crystal & symmetry & system & functional & remark & E_form [eV] \\
\hline
cubic Ti4C3N & No. 221 & neutral nitrogen antisite on the carbon site, 32 atoms per supercell, pure elements as reference & GGA-PBEsol & - & -2.1 \\
WMoSe3Te & P3m1 & neutral Se-on-Mo antisite, 24-atom cell, from the pure elements & rev-vdW-DF2 & - & 4.6 \\
Ca3Ag3As2P & P31m & neutral Ag-on-Ca antisite, 27-atom cell, from the pure elements & GGA-PBEsol & - & 3.2 \\
tetragonal LaCrAsS & No. 129 & neutral lanthanum vacancy, 32 atoms per supercell, pure elements as reference & r²SCAN & doubtful: it includes the strain energy of another functional's geometry & 7.0 \\